DFT results

P2/c InNbO4(010) covered by Pna21 BeSiN2(010) by r²SCAN+rVV10 -> work of separation W_sep 2.50 J m-2, shortest interatomic distance across the interface 1.65 Å, interface dipole Δ 0.575 eV
F-43m InP(100) covered by C2/c Ba2ZnO3(001), fit 2 by r²SCAN+rVV10 -> work of separation W_sep 0.983 J m-2, shortest interatomic distance across the interface 2.08 Å, interface dipole Δ -2.17 eV
P42/nmc ZrO2(001) covered by R32 Ni3Se2(01-12), fit 4 by r²SCAN+rVV10 (remark: this method failed a lab check: work of separation) -> work of separation W_sep 0.496 J m-2
F-43m GaAs(111)B on P-3m1 MgO2H2(0001) by r²SCAN+rVV10 -> work of separation W_sep 0.670 J m-2, shortest interatomic distance across the interface 2.00 Å, interface dipole Δ 3.69 eV
P63/mmc PtSn(10-10) on P4/nmm SnO(001) by r²SCAN+rVV10 (remark: this method failed a lab check: work of separation) -> work of separation W_sep 0.465 J m-2
R-3m GeSb2Te4(0001) covered by P-3m1 HfSe2(0001) by r²SCAN+rVV10 -> work of separation W_sep 0.260 J m-2, shortest interatomic distance across the interface 3.64 Å, interface dipole Δ 0.425 eV
Pbca HfO2(011) covered by Ibam SiSe2(100) by r²SCAN+rVV10 -> work of separation W_sep 0.285 J m-2, shortest interatomic distance across the interface 2.83 Å, interface dipole Δ -0.381 eV
P42/mnm RuO2(110) on P63mc CdS(11-20) by r²SCAN+rVV10 (remark: this method failed a lab check: work of separation) -> work of separation W_sep 0.734 J m-2
P-62m CaAgP(10-10) covered by Fm-3m TiC(100) by r²SCAN+rVV10 (remark: this method failed a lab check: work of separation) -> work of separation W_sep 1.38 J m-2
F-43m GaAs(110) covered by C2/m Gd3BiO3(100) by r²SCAN+rVV10 -> work of separation W_sep 1.20 J m-2, shortest interatomic distance across the interface 1.98 Å, interface dipole Δ -1.27 eV
I-43d Bi4Si3O12(110) covered by Pm-3m FeCo(110) by r²SCAN+rVV10 (remark: this method failed a lab check: work of separation) -> work of separation W_sep 1.39 J m-2
P63cm GdInO3(10-10) on Pa-3 ZnSe2(100) by r²SCAN+rVV10 -> work of separation W_sep 0.783 J m-2, shortest interatomic distance across the interface 1.92 Å, interface dipole Δ -0.783 eV
R-3c Al2O3(01-12) covered by Fm-3m NbN(100) by r²SCAN+rVV10 (remark: this method failed a lab check: work of separation) -> work of separation W_sep 1.23 J m-2
Pmc21 AlGaN2(100) [wurtzite (11-20)] on P4/nmm WO3(001) by r²SCAN+rVV10 -> work of separation W_sep 0.905 J m-2, shortest interatomic distance across the interface 1.84 Å, interface dipole Δ -0.272 eV
R-3m MgAl2Se4(0001) covered by Fm-3m BaO(100) by r²SCAN+rVV10 -> work of separation W_sep 0.262 J m-2, shortest interatomic distance across the interface 3.59 Å, interface dipole Δ -0.226 eV
F-43m BeTe(110) covered by Fm-3m PaAs(100), fit 2 by r²SCAN+rVV10 (remark: this method failed a lab check: work of separation) -> work of separation W_sep 0.562 J m-2
Pnma TiSi(001) covered by Pbam Y4C5(010) by r²SCAN+rVV10 -> work of separation W_sep 3.86 J m-2, shortest interatomic distance across the interface 2.05 Å, Φ(film) − Φ(substrate) -1.17 eV
Pm-3m LaSn3(111) on Fm-3m Co2FeGa(111) by r²SCAN+rVV10 -> work of separation W_sep 2.93 J m-2, shortest interatomic distance across the interface 2.50 Å, Φ(film) − Φ(substrate) -0.484 eV
P-6m2 TaN(10-10) on Pnma CaZrO3(010) by r²SCAN+rVV10 (remark: this method failed a lab check: work of separation) -> work of separation W_sep 1.74 J m-2
P63/mmc BaAgSb(10-12) covered by C2/c Nb2O5(001) by r²SCAN+rVV10 -> work of separation W_sep 1.19 J m-2, shortest interatomic distance across the interface 2.65 Å, interface dipole Δ 1.45 eV
P63mc ZnS(0001)A [4H polytype] on F-43m GaP(111)B by r²SCAN+rVV10 -> work of separation W_sep 2.47 J m-2, shortest interatomic distance across the interface 2.34 Å, interface dipole Δ -0.277 eV
I222 Ag2BaSnS4(010) covered by P63/mcm Zr5Al3C(0001), fit 2 by r²SCAN+rVV10 (remark: this method failed a lab check: work of separation) -> work of separation W_sep 2.34 J m-2
Fm-3m ZrO2(111) on C2/m Y2Si2O7(010) by r²SCAN+rVV10 -> work of separation W_sep 1.11 J m-2, shortest interatomic distance across the interface 2.03 Å, interface dipole Δ 1.06 eV
P63/mmc InGaO3(0001) on I41/amd YPO4(100) by r²SCAN+rVV10 -> work of separation W_sep 0.867 J m-2, shortest interatomic distance across the interface 2.37 Å, interface dipole Δ -1.06 eV
P-1 Bi4O7(010) covered by Fm-3m Al(110), fit 3 by r²SCAN+rVV10 (remark: this method failed a lab check: work of separation) -> work of separation W_sep 3.15 J m-2
P-31m CdAs2O6(10-10) covered by P-4m2 HgCdTe2(100) [zincblende (110)] by r²SCAN+rVV10 -> work of separation W_sep 0.472 J m-2, shortest interatomic distance across the interface 2.04 Å, interface dipole Δ -1.77 eV
R-3m CdCN2(01-12) on P-3m1 SrMg2N2(10-11) by r²SCAN+rVV10 -> work of separation W_sep 0.985 J m-2, shortest interatomic distance across the interface 2.18 Å, interface dipole Δ 1.18 eV
I-42d CuGaS2(101) on P-4m2 InGaP2(100) [zincblende (110)] by r²SCAN+rVV10 -> work of separation W_sep 0.955 J m-2, shortest interatomic distance across the interface 2.17 Å, interface dipole Δ 0.189 eV
P-1 CaGe2O5(010) on Pm-3m SrTiO3(100) by r²SCAN+rVV10 -> work of separation W_sep 1.38 J m-2, shortest interatomic distance across the interface 1.76 Å, interface dipole Δ 0.586 eV
Fm-3m Co2MnGa(111) covered by Im-3m Li(100), fit 3 by r²SCAN+rVV10 -> work of separation W_sep 2.40 J m-2, shortest interatomic distance across the interface 2.36 Å, Φ(film) − Φ(substrate) -1.14 eV
Pm-3m NdZn(110) on Pbcn MgNb2O6(010) by r²SCAN+rVV10 (remark: this method failed a lab check: work of separation) -> work of separation W_sep 1.90 J m-2
Rh(001) on top of Al2O3(01−12) (corundum type) by r²SCAN+rVV10 (remark: this method failed a lab check: a work of adhesion's change between two substrates) -> work of separation W_sep 1.81 J m-2, W_ad (capped at 2γ_metal) 1.81 J m-2, contact angle 114 deg